Mn3AlN in Pm-3m was studied in the RPA on formation and cohesion (on r²SCAN's orbitals), where its RPA atomization energy per atom equals 3.40 eV per atom.